Computed values

r2SCAN+D3(BJ) run on H2AsPZrO6 (P3) finished: effective mass of electrons = 2.10 m₀
optPBE-vdW run on ordered Cs0.5K0.5NbO3 (R3m) finished: effective mass of electrons = 1.69 m₀
mTASK run on AgCuF6 (P312) finished: effective mass of electrons = 1.63 m₀
DFT-r2SCAN run on Ag2CaPbBr6 (R3) finished: effective mass of electrons = 0.93 m₀
DFT-r2SCAN run on ordered Ca2SeBr0.5Cl1.5 (Cm) (remark: doubtful) finished: effective mass of electrons = 0.67 m₀
DFT-PBEsol run on Sc4GaAlN6 (Amm2) finished: effective mass of electrons = 0.28 m₀
DFT (LDA) run on ScBN2 (R3m) finished: effective mass of electrons = 1.46 m₀
AM05 run on K2YBiTe4 (P2/m) (remark: doubtful) finished: effective mass of electrons = 0.22 m₀
DFT-r2SCAN run on ordered Zn0.5Hg0.5C2N2Se1.5S0.5 (P1) finished: effective mass of electrons = 1.58 m₀
AM05 run on ordered InP0.8As0.2 (R3m) finished: effective mass of electrons = 0.03 m₀
HSEsol+SOC run on Al4BAs3Sb2 (Cm) finished: effective mass of electrons = 0.29 m₀
AM05 run on Rb2Ag2ThO4 (C2/m) finished: effective mass of electrons = 0.59 m₀